Relaxed structures from a DFT study of interstitial H near the interface of amorphous Al2O3 on SnO(001)

They can include metastable forms and reference structures, such as a clean host or a free molecule. Learned potentials proposed many of the starting structures, and made any amorphous part.

A periodic cell (Al50HO123Sn48, charge +1), relaxed in r2SCAN+rVV10:
222
Lattice="10.7281 0 0 0 10.7281 0 0 0 28.4067" pbc="T T T"
Sn 9.986 4.778 1.64
Sn 7.169 7.433 1.639
Sn 7.116 2.022 1.661
Sn 1.783 2.078 1.718
Sn 4.552 4.689 1.666
Sn 9.727 10.159 1.664
Sn 1.837 7.494 1.873
Sn 4.304 10.06 1.883
O 8.582 3.413 2.688
O 5.68 0.654 2.837
O 0.333 0.783 2.826
O 5.936 6.021 2.815
O 3.249 6.093 2.812
O 8.621 6.101 2.76
O 5.728 8.699 2.827
O 0.362 8.844 2.836
O 8.355 0.751 2.925
O 5.897 3.334 2.907
O 3.216 3.401 2.889
O 0.526 3.464 2.931
O 0.583 6.154 2.917
O 8.418 8.784 2.868
O 2.994 0.728 2.99
O 3.043 8.747 3.152
Sn 7.282 4.718 3.927
Sn 4.476 2.06 4.049
Sn 9.796 2.113 3.977
Sn 1.89 4.745 4.034
Sn 4.551 7.335 4.048
Sn 9.816 7.452 3.984
Sn 7.079 10.089 4.01
Sn 1.624 10.168 4.095
Sn 1.808 2.005 6.505
Sn 7.173 1.986 6.499
Sn 4.602 4.673 6.5
Sn 9.963 4.673 6.491
Sn 1.856 7.368 6.5
Sn 7.221 7.353 6.496
Sn 4.429 10.039 6.505
Sn 9.786 10.035 6.503
O 5.76 0.642 7.634
O 0.4 0.652 7.62
O 3.231 3.339 7.611
O 8.598 3.321 7.598
O 3.271 6.023 7.623
O 8.632 6.006 7.621
O 0.432 8.701 7.614
O 5.803 8.692 7.604
O 8.438 0.643 7.694
O 3.076 0.66 7.688
O 0.542 3.336 7.716
O 5.915 3.327 7.71
O 0.594 6.017 7.676
O 5.955 6.009 7.686
O 3.124 8.7 7.719
O 8.487 8.681 7.716
Sn 4.496 1.991 8.792
Sn 9.857 1.981 8.787
Sn 1.922 4.676 8.785
Sn 7.292 4.662 8.787
Sn 9.906 7.342 8.79
Sn 4.546 7.353 8.788
Sn 1.748 10.037 8.79
Sn 7.113 10.025 8.797
Sn 1.84 1.898 11.236
Sn 4.691 4.618 11.248
Sn 1.939 7.285 11.221
Sn 7.2 1.92 11.318
Sn 10.008 4.504 11.256
Sn 7.258 7.306 11.293
Sn 4.467 10.036 11.276
Sn 9.796 9.962 11.287
O 3.298 3.268 12.261
O 0.403 0.537 12.38
O 8.647 3.214 12.422
O 0.68 5.892 12.404
O 8.71 5.895 12.376
O 3.361 5.975 12.372
O 0.464 8.57 12.365
O 3.163 8.65 12.441
O 5.852 8.683 12.379
O 8.439 0.52 12.491
O 3.083 0.612 12.474
O 5.773 0.625 12.468
O 0.603 3.204 12.5
O 5.964 3.321 12.518
O 6.028 6.011 12.528
O 8.538 8.552 12.606
Sn 9.991 7.2 13.405
Sn 2.028 4.539 13.513
Sn 4.584 7.32 13.519
Sn 9.912 1.89 13.63
Sn 4.495 1.975 13.619
Sn 7.344 4.591 13.632
Sn 1.765 9.983 13.577
Sn 7.119 9.982 13.636
H 3.81 8.47 15.621
O 10.613 4.645 15.655
Al 10.55 6.611 15.979
O 1.711 6.265 16.241
O 3.327 8.748 16.431
O 0.038 8.217 16.65
Al 1.411 4.543 16.656
O 8.95 6.049 16.906
Al 9.546 4.385 17.052
O 8.907 0.022 17.337
O 3.538 0.872 17.349
O 0.618 1.715 17.282
O 2.67 3.623 17.281
Al 2.56 7.372 17.28
O 8.671 2.936 17.52
Al 9.834 9.23 17.644
Al 3.942 10.001 17.588
Al 2.288 2.003 17.739
O 5.849 3.935 17.703
Al 9.761 1.502 17.86
O 8.231 8.517 18.013
O 5.628 9.425 18.01
O 0.234 4.694 18.11
Al 7.35 10.198 18.199
Al 7.041 2.876 18.346
Al 8.279 6.803 18.345
O 4.033 6.962 18.346
O 6.699 1.175 18.709
O 6.599 6.547 18.761
O 1.627 7.096 18.758
Al 5.476 7.887 18.927
O 2.85 9.518 18.939
Al 5.862 4.944 19.095
O 10.627 9.388 19.258
Al 0.405 5.879 19.424
O 9.585 1.234 19.584
O 2.256 1.818 19.629
O 9.358 6.194 19.609
Al 3.174 6.148 19.726
O 7.174 3.975 19.83
Al 1.439 8.56 19.922
O 7.652 10.089 20.001
Al 2.886 0.191 20.071
O 1.866 4.981 20.209
O 4.58 5.205 20.331
Al 6.403 0.729 20.481
Al 9.472 10.031 20.488
O 4.516 0.516 20.682
Al 2.086 3.243 20.731
O 5.639 8.332 20.664
O 0.475 7.235 20.842
O 2.975 7.362 21.026
Al 9.974 1.98 21.075
O 1.842 9.892 21.152
O 6.223 2.249 21.416
Al 9.353 6.644 21.397
O 8.879 8.429 21.359
O 0.593 2.978 21.562
Al 7.256 3.812 21.628
Al 7.17 8.959 21.551
O 3.579 3.153 21.701
O 10.033 0.356 21.837
O 8.85 3.083 21.864
O 7.811 5.746 21.908
Al 4.439 7.885 21.926
Al 4.61 1.764 21.986
Al 1.421 6.357 22.117
O 6.788 10.629 22.124
Al 4.306 4.802 22.204
O 10.529 5.507 22.355
O 4.942 6.429 22.708
Al 2.051 9.376 22.823
O 2.603 5.228 22.892
Al 10.096 3.834 22.971
O 5.967 4.263 22.999
O 3.82 9.166 22.981
O 6.805 8.177 23.094
Al 6.675 6.28 23.159
O 1.452 7.754 23.28
Al 10.465 0.516 23.564
Al 7.339 0.551 23.635
O 4.332 1.042 23.559
O 10.49 2.239 23.922
O 1.323 10.549 23.864
O 7.239 2.217 24.12
O 8.903 10.62 24.127
O 9.066 4.331 24.358
Al 4.623 9.912 24.391
O 3.953 3.606 24.639
Al 2.617 4.763 24.636
Al 5.811 3.289 24.692
O 6.367 10.337 24.834
O 7.102 6.564 24.854
Al 6.878 8.375 24.918
Al 1.402 7.37 24.999
Al 3.686 1.764 25.117
O 1.02 4.244 25.174
O 5.084 8.335 25.262
O 2.849 6.363 25.436
Al 8.333 2.917 25.453
O 10.615 6.657 25.49
Al 0.448 2.485 25.586
O 2.051 1.78 25.725
Al 10.029 4.965 25.723
O 3.56 10.562 25.654
O 1.393 8.849 25.845
O 5.251 1.974 25.899
O 6.929 3.963 25.909
Al 9.049 10.53 25.922
Al 1.641 10.669 25.853
O 10.643 0.528 25.964
O 8.416 8.796 26.029
Al 4.272 7.151 26.33
Al 6.278 0.684 26.444
O 7.981 1.134 26.409
Al 7.015 5.646 26.366
O 9.811 3.257 26.461
Al 9.534 7.488 26.702
O 8.716 5.905 26.876
O 5.501 6.162 27.006
Al 3.843 9.946 27.443
O 3.386 8.191 27.457
O 5.505 10.419 27.586
Al 1.553 8.631 27.654
O 2.08 10.358 27.709
O 10.618 8.103 27.902

A periodic cell (Al50HO123Sn48, net moment 1 μB), relaxed in r2SCAN+rVV10:
222
Lattice="10.7281 0 0 0 10.7281 0 0 0 28.4067" pbc="T T T"
Sn 7.107 1.922 1.711
Sn 1.772 1.99 1.748
Sn 4.542 4.569 1.708
Sn 9.958 4.702 1.68
Sn 7.155 7.331 1.686
Sn 9.715 10.089 1.694
Sn 1.831 7.398 1.865
Sn 4.314 9.941 1.897
O 8.564 3.336 2.739
O 5.919 5.9 2.85
O 3.233 5.972 2.834
O 8.602 6.023 2.828
O 0.359 8.771 2.837
O 5.681 0.534 2.879
O 0.326 0.712 2.869
O 3.201 3.287 2.943
O 0.567 6.085 2.946
O 5.724 8.576 2.885
O 8.413 8.708 2.896
O 2.988 0.613 3.001
O 8.35 0.674 2.993
O 5.878 3.216 2.966
O 0.507 3.395 2.957
O 3.037 8.63 3.179
Sn 9.79 2.036 4.022
Sn 7.261 4.618 3.98
Sn 9.819 7.383 4.013
Sn 4.459 1.934 4.089
Sn 1.874 4.66 4.063
Sn 4.524 7.22 4.083
Sn 7.073 9.989 4.057
Sn 1.621 10.066 4.112
Sn 9.933 4.603 6.542
Sn 1.792 1.903 6.56
Sn 7.149 1.87 6.555
Sn 4.569 4.525 6.559
Sn 7.185 7.239 6.55
Sn 1.823 7.268 6.555
Sn 4.4 9.891 6.563
Sn 9.759 9.965 6.554
O 8.573 3.242 7.631
O 3.055 0.522 7.725
O 5.739 0.491 7.669
O 0.378 0.585 7.676
O 3.209 3.201 7.703
O 0.521 3.27 7.745
O 3.231 5.885 7.654
O 5.921 5.856 7.722
O 8.597 5.926 7.692
O 0.555 5.952 7.748
O 5.767 8.541 7.678
O 0.397 8.63 7.654
O 8.452 8.603 7.744
O 8.415 0.562 7.772
O 5.89 3.174 7.781
O 3.089 8.566 7.797
Sn 9.835 1.912 8.839
Sn 7.26 4.546 8.843
Sn 1.888 4.577 8.847
Sn 9.869 7.273 8.844
Sn 4.476 1.837 8.86
Sn 4.506 7.201 8.852
Sn 1.718 9.935 8.851
Sn 7.083 9.91 8.858
Sn 1.819 1.775 11.316
Sn 4.655 4.449 11.35
Sn 9.959 4.437 11.283
Sn 1.94 7.197 11.329
Sn 9.766 9.93 11.323
Sn 7.153 1.784 11.417
Sn 7.137 7.158 11.35
Sn 4.398 9.812 11.448
O 0.345 0.524 12.431
O 3.273 3.095 12.39
O 8.622 3.135 12.442
O 3.297 5.8 12.417
O 8.638 5.815 12.401
O 0.614 5.865 12.449
O 0.418 8.554 12.384
O 5.726 0.419 12.544
O 0.575 3.171 12.497
O 8.507 8.468 12.476
O 3.033 0.429 12.562
O 8.38 0.443 12.646
O 5.936 3.106 12.649
O 5.973 5.788 12.565
O 5.789 8.499 12.595
O 3.096 8.466 12.698
Sn 9.906 7.17 13.363
Sn 1.979 4.439 13.557
Sn 4.468 1.792 13.742
Sn 9.895 1.859 13.699
Sn 7.313 4.468 13.7
Sn 1.69 9.878 13.712
Sn 7.079 9.863 13.7
Sn 4.51 7.092 13.775
H 6.334 0.109 15.15
O 10.476 4.585 15.613
Al 10.4 6.549 15.885
O 1.507 6.278 16.057
O 3.088 8.817 16.401
Al 1.363 4.552 16.533
O 0.102 8.221 16.659
O 8.93 6.083 16.906
O 2.59 3.516 17.05
Al 1.882 7.739 16.95
Al 9.515 4.406 17.088
O 8.875 0.071 17.291
O 0.55 1.649 17.297
O 8.617 2.992 17.561
Al 9.857 9.316 17.625
Al 3.86 9.815 17.567
O 5.797 4.066 17.653
Al 2.175 2.029 17.811
O 3.377 0.729 17.883
Al 9.682 1.547 17.866
O 8.295 8.563 17.946
O 0.265 4.728 18.047
O 5.635 9.424 17.971
Al 7.312 10.243 18.159
Al 6.945 2.998 18.358
Al 8.341 6.871 18.371
O 4.347 6.708 18.48
O 1.709 7.122 18.646
O 6.687 1.257 18.686
O 6.741 6.659 18.91
Al 5.721 5.163 19.009
Al 5.514 7.925 18.969
O 3.031 9.337 19.084
O 10.688 9.454 19.201
Al 0.476 5.933 19.361
O 9.565 1.268 19.588
O 9.435 6.21 19.581
O 2.179 1.96 19.674
Al 3.214 6.177 19.685
Al 2.994 0.295 19.811
O 7.067 4.097 19.791
Al 1.559 8.597 19.922
O 7.656 10.137 19.952
O 1.869 5.031 20.184
O 4.55 5.167 20.426
Al 9.51 10.103 20.438
Al 6.408 0.801 20.456
O 4.542 0.6 20.644
O 5.655 8.416 20.7
Al 2.072 3.325 20.803
O 0.519 7.3 20.773
O 2.969 7.376 21.026
Al 9.958 2.054 21.064
O 1.868 10.018 21.08
O 8.914 8.493 21.3
O 6.22 2.317 21.415
Al 9.388 6.706 21.358
Al 7.2 9.024 21.528
O 0.55 3.077 21.597
Al 7.221 3.907 21.563
O 10.031 0.427 21.821
O 3.538 3.186 21.798
O 8.823 3.173 21.824
O 7.836 5.827 21.889
Al 4.43 7.94 21.907
Al 4.599 1.81 21.961
Al 1.456 6.451 22.075
O 6.836 10.701 22.097
Al 4.315 4.861 22.22
O 10.551 5.609 22.348
O 4.958 6.511 22.732
Al 2.067 9.505 22.74
Al 10.081 3.927 22.927
O 2.599 5.306 22.893
O 5.99 4.341 23.006
O 3.828 9.233 22.961
Al 6.702 6.36 23.143
O 6.881 8.255 23.094
O 1.461 7.87 23.227
Al 10.473 0.595 23.532
Al 7.362 0.622 23.613
O 4.362 1.092 23.552
O 1.333 10.636 23.842
O 10.462 2.312 23.93
O 7.265 2.281 24.122
O 8.926 10.692 24.125
O 9.086 4.418 24.344
Al 4.641 9.99 24.354
O 3.97 3.688 24.642
Al 2.626 4.838 24.625
Al 5.838 3.366 24.671
O 7.12 6.638 24.85
O 6.389 10.41 24.822
Al 1.417 7.463 24.936
Al 6.908 8.451 24.902
Al 3.707 1.845 25.091
O 1.043 4.312 25.195
O 5.109 8.416 25.256
Al 8.361 2.996 25.425
O 2.86 6.451 25.405
O 10.643 6.736 25.465
Al 0.459 2.554 25.577
O 3.573 10.622 25.632
O 2.069 1.849 25.7
Al 10.059 5.04 25.703
Al 1.656 0.015 25.815
O 1.396 8.927 25.817
O 5.267 2.047 25.884
O 6.955 4.034 25.901
Al 9.07 10.61 25.915
O 10.666 0.603 25.986
O 8.447 8.871 26.033
Al 4.292 7.213 26.295
Al 6.292 0.753 26.426
O 7.996 1.196 26.421
Al 7.037 5.717 26.353
O 9.825 3.335 26.453
Al 9.568 7.56 26.682
O 8.744 5.983 26.866
O 5.515 6.227 26.994
O 3.396 8.245 27.431
Al 3.86 10 27.389
Al 1.577 8.694 27.605
O 5.498 10.516 27.59
O 2.111 10.413 27.7
O 10.66 8.149 27.901

A periodic cell (Al50HO123Sn48, charge +1), relaxed in r2SCAN+rVV10:
222
Lattice="10.7281 0 0 0 10.7281 0 0 0 28.4067" pbc="T T T"
Sn 7.107 1.933 1.695
Sn 1.777 1.99 1.733
Sn 4.547 4.583 1.696
Sn 9.967 4.707 1.664
Sn 7.15 7.347 1.672
Sn 9.711 10.086 1.676
Sn 1.832 7.398 1.863
Sn 4.306 9.951 1.892
O 8.573 3.346 2.731
O 5.921 5.919 2.848
O 3.238 5.978 2.839
O 8.605 6.032 2.808
O 0.35 8.77 2.834
O 5.676 0.551 2.871
O 0.323 0.71 2.853
O 3.209 3.296 2.935
O 5.718 8.593 2.887
O 8.406 8.717 2.899
O 2.984 0.624 3.01
O 8.345 0.684 2.985
O 5.887 3.233 2.962
O 0.516 3.392 2.953
O 0.57 6.084 2.952
O 3.027 8.635 3.188
Sn 9.792 2.039 4.001
Sn 7.269 4.632 3.96
Sn 9.814 7.386 3.998
Sn 7.067 10.004 4.042
Sn 4.462 1.948 4.074
Sn 1.879 4.661 4.051
Sn 4.524 7.231 4.074
Sn 1.611 10.072 4.099
Sn 1.796 1.919 6.538
Sn 7.15 1.887 6.529
Sn 4.573 4.552 6.538
Sn 9.941 4.608 6.52
Sn 1.819 7.28 6.536
Sn 7.179 7.26 6.526
Sn 4.388 9.917 6.541
Sn 9.746 9.968 6.527
O 8.584 3.252 7.634
O 0.383 8.636 7.648
O 3.047 0.546 7.735
O 5.732 0.519 7.653
O 0.371 0.589 7.653
O 3.218 3.226 7.695
O 3.236 5.91 7.653
O 5.922 5.888 7.724
O 8.598 5.933 7.671
O 0.558 5.957 7.74
O 5.753 8.571 7.666
O 8.437 8.611 7.75
O 8.409 0.573 7.763
O 5.902 3.203 7.772
O 0.529 3.27 7.75
O 3.072 8.59 7.798
Sn 4.48 1.864 8.838
Sn 9.838 1.916 8.81
Sn 1.896 4.592 8.829
Sn 7.267 4.566 8.811
Sn 4.503 7.229 8.83
Sn 9.863 7.277 8.82
Sn 7.069 9.93 8.831
Sn 1.7 9.953 8.819
Sn 1.841 1.82 11.306
Sn 7.189 1.897 11.337
Sn 4.648 4.488 11.325
Sn 9.997 4.462 11.265
Sn 7.154 7.106 11.293
Sn 1.916 7.206 11.314
Sn 9.849 9.957 11.254
Sn 4.295 9.859 11.391
O 0.361 0.539 12.388
O 3.298 3.135 12.407
O 8.642 3.161 12.425
O 3.304 5.847 12.41
O 8.665 5.846 12.369
O 0.352 8.553 12.392
O 5.718 0.451 12.505
O 8.392 0.457 12.548
O 0.595 3.184 12.514
O 5.987 5.817 12.547
O 0.625 5.872 12.467
O 5.738 8.525 12.501
O 3.035 0.486 12.592
O 5.954 3.142 12.618
O 8.404 8.474 12.602
O 3.05 8.514 12.68
Sn 7.065 9.856 13.329
Sn 9.906 7.161 13.398
Sn 1.988 4.477 13.582
Sn 4.472 1.852 13.724
Sn 9.928 1.893 13.681
Sn 7.317 4.493 13.688
Sn 1.679 9.907 13.729
Sn 4.487 7.129 13.75
H 7.021 9.849 15.039
O 10.478 4.578 15.627
Al 10.402 6.542 15.929
O 1.509 6.273 16.074
O 3.082 8.817 16.394
Al 1.358 4.549 16.571
O 0.099 8.219 16.666
O 8.927 6.073 16.923
O 2.585 3.488 17.02
Al 1.886 7.736 16.973
Al 9.511 4.394 17.109
O 8.868 0.058 17.3
O 0.542 1.637 17.293
O 8.613 2.977 17.564
Al 3.852 9.805 17.581
O 5.799 4.051 17.665
Al 9.856 9.306 17.651
Al 2.171 2.012 17.811
O 3.38 0.722 17.872
Al 9.68 1.534 17.883
O 8.294 8.55 17.962
O 5.636 9.416 17.969
O 0.263 4.724 18.062
Al 7.316 10.229 18.197
Al 6.945 2.984 18.38
Al 8.336 6.859 18.396
O 4.33 6.713 18.482
O 6.686 1.242 18.7
O 1.696 7.119 18.658
O 6.73 6.648 18.913
Al 5.724 5.147 19.026
Al 5.507 7.916 18.98
O 3.018 9.334 19.087
O 10.685 9.444 19.221
Al 0.474 5.928 19.39
O 9.563 1.262 19.601
O 9.431 6.197 19.599
O 2.177 1.952 19.671
Al 3.215 6.171 19.701
Al 2.987 0.287 19.829
O 7.071 4.088 19.805
Al 1.561 8.585 19.945
O 7.659 10.128 19.975
O 1.874 5.019 20.182
O 4.554 5.165 20.435
Al 6.403 0.793 20.477
Al 9.512 10.088 20.467
O 4.537 0.595 20.654
O 5.653 8.412 20.707
Al 2.069 3.316 20.809
O 0.517 7.288 20.79
O 2.965 7.377 21.033
Al 9.954 2.046 21.08
O 1.869 10.012 21.092
O 8.91 8.482 21.32
O 6.216 2.312 21.426
Al 9.379 6.694 21.38
Al 7.196 9.016 21.549
O 0.547 3.072 21.601
Al 7.219 3.901 21.582
O 10.03 0.42 21.837
O 3.535 3.182 21.801
O 8.819 3.166 21.839
O 7.828 5.82 21.904
Al 4.428 7.937 21.92
Al 4.595 1.806 21.974
Al 1.448 6.449 22.1
O 6.829 10.694 22.113
Al 4.311 4.854 22.234
O 10.546 5.602 22.363
O 4.951 6.505 22.742
Al 2.065 9.504 22.757
Al 10.076 3.919 22.945
O 2.594 5.301 22.903
O 5.986 4.336 23.019
O 3.825 9.229 22.972
O 6.87 8.248 23.11
Al 6.693 6.351 23.16
O 1.456 7.87 23.243
Al 7.354 0.621 23.629
Al 10.468 0.592 23.552
O 4.356 1.089 23.564
O 10.461 2.311 23.94
O 1.331 10.636 23.855
O 7.259 2.279 24.137
O 8.918 10.689 24.138
O 9.079 4.415 24.359
Al 4.636 9.987 24.366
O 3.964 3.686 24.65
Al 2.62 4.836 24.638
Al 5.832 3.364 24.688
O 6.382 10.407 24.838
O 7.11 6.633 24.866
Al 6.901 8.446 24.919
Al 1.412 7.461 24.952
Al 3.699 1.845 25.101
O 1.036 4.312 25.205
O 5.102 8.415 25.273
Al 8.354 2.995 25.443
O 2.855 6.449 25.418
O 10.637 6.734 25.484
Al 0.454 2.555 25.589
O 3.564 10.619 25.64
O 2.063 1.848 25.714
Al 10.053 5.039 25.717
Al 1.648 0.017 25.823
O 1.385 8.928 25.829
O 5.258 2.045 25.898
O 6.946 4.032 25.92
Al 9.061 10.608 25.927
O 10.658 0.602 25.993
O 8.44 8.869 26.049
Al 4.287 7.21 26.311
Al 6.284 0.752 26.44
O 7.988 1.193 26.438
Al 7.03 5.715 26.37
O 9.82 3.333 26.468
Al 9.562 7.56 26.698
O 8.737 5.983 26.886
O 5.511 6.23 27.019
O 3.386 8.245 27.444
Al 3.851 9.998 27.388
Al 1.569 8.697 27.613
O 5.487 10.52 27.61
O 2.104 10.414 27.713
O 10.653 8.15 27.922

A periodic cell (Al50HO123Sn48, charge -1), relaxed in r2SCAN+rVV10:
222
Lattice="10.7281 0 0 0 10.7281 0 0 0 28.4067" pbc="T T T"
Sn 7.087 1.902 1.705
Sn 1.752 2.019 1.741
Sn 4.522 4.587 1.702
Sn 9.939 4.693 1.673
Sn 7.146 7.309 1.678
Sn 9.699 10.084 1.689
Sn 1.82 7.43 1.866
Sn 4.299 9.964 1.899
O 8.542 3.304 2.712
O 0.308 0.728 2.839
O 3.222 6.016 2.816
O 8.59 5.991 2.828
O 5.71 8.571 2.84
O 0.349 8.786 2.84
O 5.664 0.53 2.894
O 5.852 3.211 2.931
O 3.177 3.327 2.931
O 5.907 5.894 2.852
O 0.554 6.1 2.909
O 8.405 8.677 2.874
O 8.333 0.641 2.979
O 2.971 0.652 2.98
O 0.485 3.41 2.957
O 3.029 8.674 3.164
Sn 9.769 2.029 4.016
Sn 7.243 4.596 3.976
Sn 9.806 7.374 4.011
Sn 4.437 1.958 4.088
Sn 1.852 4.688 4.06
Sn 4.516 7.24 4.077
Sn 7.062 9.965 4.054
Sn 1.607 10.097 4.11
Sn 7.129 1.821 6.545
Sn 4.556 4.546 6.54
Sn 9.915 4.582 6.53
Sn 7.181 7.193 6.537
Sn 1.813 7.31 6.531
Sn 4.39 9.922 6.548
Sn 9.745 9.948 6.548
Sn 1.77 1.943 6.553
O 0.356 0.606 7.632
O 8.556 3.178 7.575
O 3.222 5.943 7.608
O 5.761 8.523 7.595
O 0.393 8.649 7.643
O 5.721 0.474 7.692
O 3.039 0.582 7.696
O 5.865 3.156 7.708
O 0.499 3.29 7.744
O 3.185 3.261 7.673
O 5.913 5.834 7.718
O 8.587 5.865 7.689
O 0.546 5.969 7.68
O 8.451 8.543 7.702
O 8.393 0.5 7.763
O 3.08 8.627 7.757
Sn 9.812 1.893 8.831
Sn 7.243 4.5 8.834
Sn 1.873 4.623 8.829
Sn 4.496 7.228 8.827
Sn 9.866 7.253 8.836
Sn 1.71 9.971 8.843
Sn 4.454 1.867 8.854
Sn 7.069 9.852 8.851
Sn 1.791 1.822 11.287
Sn 9.925 4.402 11.277
Sn 4.672 4.511 11.32
Sn 7.113 7.134 11.325
Sn 1.935 7.302 11.33
Sn 7.139 1.682 11.431
Sn 4.441 9.832 11.444
Sn 9.683 9.851 11.363
O 3.247 3.225 12.33
O 5.644 8.306 12.276
O 0.346 0.536 12.356
O 8.591 3.014 12.387
O 0.634 5.905 12.387
O 3.313 5.919 12.381
O 8.53 8.302 12.389
O 0.404 8.583 12.439
O 3.009 0.577 12.542
O 5.897 3.063 12.539
O 0.555 3.205 12.495
O 8.678 5.65 12.481
O 6.011 5.709 12.592
O 5.687 0.38 12.683
O 8.428 0.356 12.678
O 3.058 8.621 12.67
Sn 9.888 7.122 13.344
Sn 1.98 4.524 13.502
Sn 9.892 1.822 13.671
Sn 4.412 1.879 13.708
Sn 7.303 4.356 13.694
Sn 4.582 7.169 13.691
Sn 1.677 9.977 13.679
Sn 7.076 10.352 14.161
H 7.076 1.381 14.767
O 10.477 4.559 15.621
Al 10.39 6.532 15.863
O 1.495 6.263 16.074
O 3.074 8.808 16.44
Al 1.366 4.533 16.512
O 0.091 8.203 16.672
O 8.933 6.064 16.917
Al 1.865 7.724 16.95
O 2.582 3.499 17.064
Al 9.521 4.388 17.09
O 8.873 0.056 17.314
O 0.553 1.613 17.333
O 8.622 2.982 17.59
Al 9.859 9.301 17.634
Al 3.855 9.795 17.595
O 5.782 4.048 17.679
Al 2.176 2.013 17.824
O 3.38 0.712 17.918
Al 9.679 1.534 17.88
O 8.3 8.549 17.981
O 5.638 9.415 17.992
O 0.27 4.703 18.057
Al 7.318 10.222 18.18
Al 6.944 2.984 18.363
Al 8.348 6.851 18.377
O 4.359 6.69 18.502
O 6.688 1.242 18.704
O 1.716 7.112 18.66
O 6.749 6.643 18.929
Al 5.72 5.152 19.024
Al 5.524 7.91 18.98
O 3.049 9.321 19.124
O 10.694 9.443 19.213
Al 0.48 5.914 19.358
O 9.564 1.249 19.607
O 9.442 6.197 19.594
O 2.184 1.95 19.695
Al 3.213 6.168 19.696
Al 3 0.285 19.826
O 7.068 4.082 19.806
Al 1.558 8.586 19.932
O 7.659 10.125 19.973
O 1.87 5.022 20.205
O 4.549 5.152 20.444
Al 9.517 10.095 20.448
Al 6.41 0.79 20.47
O 4.546 0.589 20.667
O 5.663 8.401 20.714
Al 2.077 3.316 20.817
O 0.523 7.289 20.788
O 2.973 7.357 21.048
Al 9.963 2.041 21.076
O 1.863 10.006 21.098
O 8.922 8.484 21.316
O 6.225 2.304 21.435
Al 9.4 6.697 21.365
Al 7.208 9.013 21.538
O 0.554 3.065 21.613
Al 7.226 3.895 21.573
O 10.036 0.416 21.837
O 3.541 3.174 21.818
O 8.828 3.16 21.839
O 7.845 5.814 21.902
Al 4.435 7.927 21.918
Al 4.604 1.798 21.979
Al 1.464 6.436 22.082
O 6.838 10.688 22.113
Al 4.32 4.85 22.233
O 10.558 5.596 22.363
O 4.965 6.5 22.746
Al 2.071 9.489 22.754
Al 10.087 3.914 22.938
O 2.606 5.292 22.911
O 5.995 4.328 23.021
O 3.833 9.221 22.974
O 6.891 8.242 23.105
Al 6.71 6.349 23.152
O 1.467 7.854 23.241
Al 10.482 0.581 23.546
Al 7.37 0.607 23.626
O 4.367 1.08 23.57
O 10.47 2.298 23.945
O 1.341 10.619 23.859
O 7.271 2.266 24.134
O 8.934 10.678 24.139
O 9.094 4.402 24.356
Al 4.645 9.976 24.37
Al 2.632 4.823 24.641
Al 5.843 3.352 24.684
O 3.976 3.672 24.662
O 6.396 10.396 24.833
O 7.129 6.625 24.859
Al 1.423 7.448 24.949
Al 6.914 8.438 24.911
Al 3.714 1.827 25.112
O 1.05 4.295 25.213
O 5.115 8.399 25.259
Al 8.368 2.979 25.436
O 2.865 6.436 25.419
O 10.647 6.719 25.471
Al 0.466 2.537 25.593
O 2.075 1.833 25.717
Al 10.065 5.024 25.716
O 3.582 10.61 25.652
O 1.407 8.909 25.833
Al 1.665 10.725 25.837
O 5.277 2.032 25.9
O 6.962 4.019 25.912
Al 9.079 10.594 25.929
O 10.674 0.587 26
O 8.451 8.856 26.039
Al 4.298 7.203 26.304
Al 6.303 0.737 26.437
O 8.005 1.183 26.428
Al 7.043 5.703 26.361
O 9.83 3.318 26.465
Al 9.57 7.544 26.687
O 8.75 5.966 26.87
O 5.519 6.21 26.993
O 3.408 8.233 27.441
Al 3.868 9.988 27.423
Al 1.584 8.674 27.63
O 5.518 10.484 27.589
O 2.112 10.398 27.71
O 10.658 8.137 27.9
